When the reaction O-[C3H9Si]* + Ru(EtCp)2 → O-Ru(EtCp)* + [C3H9Si]EtCp (Ru(EtCp)2 = bis(ethylcyclopentadienyl)ruthenium) at a full inhibitor layer of (dimethylamino)trimethylsilane (bound by SiMe3(NMe2) + H* → SiC3H9* + C2H7N; 3.1 per nm²) on hydroxylated monoclinic HfO$_{2}$($\bar{1}$11) surface with 2.3 terminal and 2.3 bridging OH groups per nm² (surface cell area 1.31 nm², p = 10 Pa) is calculated with transition-state theory on ωB97M-V//r²SCAN+rVV10 (remark: not checked against measurements; crowded by its periodic images; from a constrained structure, not a true saddle; with estimated vibrations), the activation energy of the reaction from the adsorbed state, from the local Arrhenius slope at 250 °C is 6.07 eV and the log10[k(250 °C)/s⁻¹] for the adsorbed precursor state reacting is -45.3. When the reaction [C4H10O3P]* + Ru(tmm)(CO)3 → [C4H10O3P]Ru(tmm)(CO)2* + CO (Ru(tmm)(CO)3 = tricarbonyl(trimethylenemethane)ruthenium) at a full inhibitor layer of butylphosphonic acid (bound by BuPO3H2 + OH* → PC4H10O3* + H2O; 3.4 per nm²) on amorphous MoO3 with 4.1 OH per nm² (a model of molybdenum's native oxide) (1.46 nm² cell, gas at 10 Pa) is calculated with transition-state theory on HSE06-D3(BJ)//r²SCAN+rVV10 (remark: not checked against measurements; an unconfirmed saddle; one patch of a glass that a learned potential made; with estimated vibrations), the log10 of net reaction events per site per second at 150 °C, disregarding competing reactions is -16.6, the log10 of net reaction events per site per second at 250 °C, disregarding competing reactions is -13.3 and the log10 of net reaction events per site per second at 350 °C, disregarding competing reactions is -11.1. When H2O adsorbed on a full inhibitor layer of CF3COOH (bound by CF3COOH → C2O2F3* + ½ H2; 6.3 per nm²) on bare (0001) face of ruthenium (surface cell area 1.57 nm²) is calculated with transition-state theory on rev-vdW-DF2//r²SCAN+rVV10 (remark: r2SCAN+rVV10 missed its lab check on layers' densities and losses), the Arrhenius E$_{des}$ for intact molecular desorption at 250 °C is 0.95 eV, the log10 of the first-order rate constant for molecular desorption in s⁻¹ at 150 °C is 5.9, the log10 of the first-order rate constant for molecular desorption in s⁻¹ at 250 °C is 8.0, the log10 of the first-order rate constant for molecular desorption in s⁻¹ at 350 °C is 9.5 and the log10 of the first-order rate constant for molecular desorption in s⁻¹ at 450 °C is 10.5. When the reaction HfCl4 → HfCl4* (between the inhibitors) at a full inhibitor layer of p-toluidine (bound by toluidine → C7H8N* + ½ H2; 4.0 per nm²), less one molecule per cell, on bare (111) face of copper (surface cell area 1.48 nm²) is calculated with r²SCAN+rVV10 (remark: not checked against measurements; the inhibitors move aside, over an unknown barrier; the top may be a constrained point on the way into the layer), the E$_{TS}$ relative to the separated reactants is -0.08 eV and the energy barrier with respect to the adsorbed state is 0.47 eV. When the reaction MoF6 → MoF5* + F* on (111) face of TiN with a complete NH adlayer in the bulk-continuation nitrogen sites (surface cell area 0.93 nm², p = 10 Pa) is calculated with transition-state theory on r²SCAN+rVV10 (remark: this method missed its lab check on sticking probabilities; a structure isn't fully relaxed; crowded by its periodic images; the adsorbed molecule is an ion; the product can fall back, so it assumes a further step that takes 1 s), the log10 of net reaction events per site per second at 150 °C, disregarding competing reactions is -3.9, the log10 of net reaction events per site per second at 250 °C, disregarding competing reactions is -2.5, the log10 of net reaction events per site per second at 350 °C, disregarding competing reactions is -2.1 and the log10 of net reaction events per site per second at 450 °C, disregarding competing reactions is -1.9. We ran transition-state theory on ωB97M-V//r²SCAN+rVV10 on the reaction Ru(EtCp)* + H2 → RuH(EtCp)* + H* (with that H on an atom that held the fragment) on methylated amorphous SiO2 (a model of SiOCH), with 2.8 Si-CH3 and 1.4 OH per nm², carrying the product of O-H* + Ru(EtCp)(NC4H4) → O-Ru(EtCp)* + pyrrole (surface cell area 1.45 nm², p = 10 Pa) (remark: not checked against measurements; one patch of a glass that a learned potential made; the product can fall back, so it assumes a further step that takes 1 s; the reference surface relaxed to a lower form; the slab may have a lower form) and found that its log10 of net reaction events per site per second at 150 °C, disregarding competing reactions is -15.5, its log10 of net reaction events per site per second at 250 °C, disregarding competing reactions is -14.5, its log10 of net reaction events per site per second at 350 °C, disregarding competing reactions is -13.8 and its log10 of net reaction events per site per second at 450 °C, disregarding competing reactions is -13.3. When the reaction Ge2H6 → GeH3* + GeH3* on bare Ge(100), with buckled dimers (p(2×2)) (1.28 nm² cell, gas at 10 Pa) is calculated with transition-state theory on optB88-vdW//r²SCAN+rVV10 (remark: r2SCAN+rVV10 missed its lab check on sticking probabilities; a lower path may exist; an approximate top, which may be no true saddle), the activation energy of the reaction from the adsorbed state, from the local Arrhenius slope at 250 °C is 0.60 eV, the log10[k(250 °C)/s⁻¹] for the adsorbed precursor state reacting is 6.4, the log k$_{b}$ (base 10, backward reaction, s⁻¹) at 250 °C is -4.9 and the base-10 logarithm of the reactive sticking coefficient, 250 °C is -4.6. We ran transition-state theory on rev-vdW-DF2//r²SCAN+rVV10 on MoCl5 adsorbed on a full inhibitor layer of butanethiol (bound by BuSH → C4H9S* + H*; 3.6 per nm²) on adsorbate-free (111) surface of CoSi$_{2}$ whose outermost trilayer is Si-Co-Si (surface cell area 1.10 nm², p = 10 Pa) (remark: not checked against measurements; each molecule is taken to wait as the bound ion; the adsorbed precursor is ionized, so this holds only at about one per cell; with estimated vibrations) and found that its common logarithm of the fraction of sites occupied by the intact molecule at equilibrium at 400 °C, disregarding reactions is -2.7. We ran transition-state theory on rev-vdW-DF2//r²SCAN+rVV10 on MoCl5 adsorbed on a full inhibitor layer of imidazole (bound by imidazole → C3H3N2* + ½ H2; 6.1 per nm²) on bare W(110) (1.48 nm² cell) (remark: not checked against measurements; each molecule is taken to wait as the bound ion; the adsorbed precursor is ionized, so this holds only at about one per cell; with estimated vibrations) and found that its Arrhenius E$_{des}$ for intact molecular desorption at 400 °C is 2.69 eV, its log10 of the first-order rate constant for molecular desorption in s⁻¹ at 250 °C is -9.1, its log10 of the first-order rate constant for molecular desorption in s⁻¹ at 400 °C is -3.3 and its log10 of the first-order rate constant for molecular desorption in s⁻¹ at 550 °C is 0.4. When the reaction Si-H* + RuCp2 → Si-Ru(C5H5)* + CpH (with further changes of bonds; RuCp2 = bis(cyclopentadienyl)ruthenium) on OH/H-terminated Si(100)-(2×1) (one of each per dimer, all OH on the same side of the dimer row) (surface cell area 1.18 nm²) is calculated with rev-vdW-DF2//r²SCAN+rVV10 (remark: not checked against measurements), the overall reaction energy, separated reactants to separated products (annealed surface) is 0.37 eV. When the reaction O-H* + Mo(PhEt)2 → O-Mo(PhEt)(PhEt·H)* (Mo(PhEt)2 = bis(ethylbenzene)molybdenum) on β-phase Si$_{3}$N$_{4}$(0001) covered by 6.0 OH and 6.0 NH per nm² (surface cell area 1.50 nm²) is calculated with rev-vdW-DF2//r²SCAN+rVV10 (remark: r2SCAN+rVV10 missed its lab check on barriers; a lower path may exist; the slab has a lower form), the energy barrier with respect to the adsorbed state is 1.44 eV and the E$_{TS}$ relative to the separated reactants is 0.65 eV. We ran rev-vdW-DF2//r²SCAN+rVV10 on H2O adsorbed on a full inhibitor layer of acetylacetone (enol) (bound by Hacac + OH* → C5H7O2* + H2O; 2.5 per nm²) on disordered RuO2 layer on Ru(0001), with 3.8 OH per nm² (a model of ruthenium's native oxide) (1.57 nm² cell) (remark: r2SCAN+rVV10 missed its lab check on layers' densities and losses; its electronic state is in doubt; one patch of a glass that a learned potential made) and found that its molecular adsorption energy, E(surface + molecule) − E(surface) − E(molecule) is -0.99 eV. We ran rev-vdW-DF2//r²SCAN+rVV10 on the reaction Hf(NMe2)4 → C8H23HfN4* + H* (by C-H scission, on the surface's metal atoms; Hf(NMe2)4 = tetrakis(dimethylamido)hafnium) at a full inhibitor layer of butanethiol (bound by BuSH → C4H9S* + ½ H2; 5.0 per nm²) on Mo(110) with a (2×1) array of threefold-coordinated O adatoms at a coverage of 0.5 ML (surface cell area 1.82 nm²) (remark: not checked against measurements; a higher saddle may lie on the way; an unconfirmed saddle; its electronic state is in doubt) and found that its E$_{TS}$ relative to the separated reactants is 3.31 eV, its energy barrier with respect to the adsorbed state is 3.91 eV and its shift of the transition-state energy by the inhibitor, inhibited less uninhibited surface, each at its best site is 5.33 eV.